First-principles data

| crystal | space group | method | result |
|---|---|---|---|
| PbCrO3 | Pm-3m, #221 | r²SCAN+U | lead 6s density of states at the Fermi energy per eV per lead atom 0.021; lead 6p density of states at the Fermi energy per eV per lead atom 0.13; chromium 3d density of states at the Fermi energy per eV per chromium atom 1.22; oxygen 2p density of states at the Fermi energy per eV per oxygen atom 0.38 |
| La2YP2 | P4/mbm, #127 | r²SCAN+rVV10 | lanthanum 5d density of states at the Fermi energy per eV per lanthanum atom 0.99; lanthanum 4f density of states at the Fermi energy per eV per lanthanum atom 0.12; yttrium 4d density of states at the Fermi energy per eV per yttrium atom 1.28; phosphorus 3p density of states at the Fermi energy per eV per phosphorus atom 0.089 |